Calculated properties

WCuIrRh in I-4m2 / HSE06 / mean atomic volume 13.7 Å³/atom
YZrIr2Al in I-4m2, -2.4% uniaxial strain along [001] / vdW-DF-cx / calculated VBM–CBM gap 0.00 eV
Al5NiHf in P4/mmm / HSE06 / calculated VBM–CBM gap 0.00 eV
ZnNi2Ga in Fm-3m / AM05 (remark: without LO-TO splitting) / highest Γ-point phonon frequency 240 cm^-1
GaIn3Se2S2 in Cm, pressure: 6 GPa / r2SCAN+D3(BJ) / lowest optical phonon frequency at Γ (imaginary shown as negative) 49.44 cm^-1
Pb2Si3 in C2/m / HSE12s / calculated VBM–CBM gap 0.00 eV
Ta4C2PS in P-6m2 / r2SCAN / ρab (phonon-limited, 300 K) 28.25 uOhm cm / phonon-limited electrical resistivity ρc at room temperature 66.31 uOhm cm / electron-phonon mass enhancement parameter λ 0.753 / mean free path of electrons at room temperature 4.401 nm
L12 Fe3Pt in Pm-3m, +2.4% biaxial strain in the (110) plane / MACE-MPA-0 (machine-learned potential) / lowest optical phonon frequency at Γ (imaginary shown as negative) 118.8 cm^-1